Calculated properties

Q: What does GGA-PBEsol give for a neutral O vacancy defect (next to 1 Sn and 1 Ti) in trigonal SnTi2Ba3O9 in P-3m1 (30-atom cell, from the pure elements)?
A: The formation enthalpy is 3.88 eV.

Q: What does HSE06 give for the (1 1 0) surface plane of cubic Ga6NiLa2 in Fm-3m (9.4 Å film)?
A: The calculated energy band gap is 0.00 eV.

Task: estimate the vdW-DF2 result for tetragonal CdTlAg8Sc10 in I4/mmm.
Answer: V/N 22.1 Å³ per atom

Task: estimate the HSEsol result for orthorhombic Ir7Co5 in Cmmm (remark: doubtful: the cell isn't fully relaxed).
Answer: calculated energy band gap 0.00 eV

Q: What does optB88-vdW give for a Te substitutional on S in NiAs-type NbS (1 in 18)?
A: The electronic density of states near the Fermi level (within about 0.4 eV) is 0.645 states/eV per atom.

Q: What does GGA-PBEsol give for the (110) surface of Ir3Ga2Al in P4/mmm (8.5 Å film) (remark: doubtful)?
A: The electronic density of states near the Fermi level (within about 0.2 eV) is 0.453 states/eV per atom.

Q: What does r²SCAN give for a Cu substitutional on Ag (5-fold site) in tetragonal Al4GaAg3Ba2 in P-4m2 (6.67% Cu)?
A: The electronic density of states near the Fermi level (within about 0.4 eV) is 0.525 states/eV per atom.

Task: estimate the HSE06 result for the (0 0 1) surface plane of monoclinic AlNaSe2 in C2/m (11.3 Å film).
Answer: calculated energy band gap 3.66 eV

Task: estimate the MS-B86bl result for a thin (001)-oriented layer of AlW (about 11 Å thick, with Ni for the outermost Al).
Answer: work function φ 4.05 eV

Q: What does optPBE-vdW give for the (1 1 0) surface plane of monoclinic ordered Ta0.6Nb0.4W in P2/m (7.1 Å film) (remark: doubtful)?
A: The electronic density of states near the Fermi level (within about 0.2 eV) is 0.984 states/eV per atom.

Task: estimate the GGA-PBEsol result for the (0 1 0) surface plane of anticotunnite Li2S (3.8 Å film).
Answer: calculated minimum direct band gap 2.639 eV

Q: What does vdW-DF3-opt1 give for the (0 0 1) surface plane of orthorhombic Al2CuAu6 in Fmmm (18.6 Å film)?
A: The work function φ is 4.95 eV.

Task: estimate the r²SCAN result for the (0 1 0) surface plane of orthorhombic Cu2Sr3Ge3 in Cmcm (11.4 Å film).
Answer: nearest-neighbor distance averaged over all atoms 2.719 angstrom, film thickness (nucleus to nucleus) 10.59 angstrom and closest atom–atom distance 2.406 angstrom

Q: What does r²SCAN give for the (1 1 0) surface plane of tetragonal Ga2NiV in P4/mmm (3.8 Å film)?
A: The nearest-neighbor distance averaged over all atoms is 2.443 angstrom, the film thickness (nucleus to nucleus) is 2.103 angstrom and the closest atom–atom distance is 2.438 angstrom.

Task: estimate the SOGGA result for the (100) surface of NpAsS in P4/nmm (7.6 Å film) (remark: doubtful: it includes the strain energy of another functional's geometry).
Answer: surface formation energy 1.39 J m⁻²

Q: What does PET-OMat-S (machine-learned potential) give for a neutral P vacancy defect (site 1 of 3) in orthorhombic In3P2As in Pmm2 (24-atom cell, from the pure elements)?
A: The formation enthalpy is 2.06 eV.